First-principles data

[DFT (PBEsol)] Ti4PAsBi2 in P2/m, monoclinic: Debye temperature ΘD from the average sound velocity = 315.2 K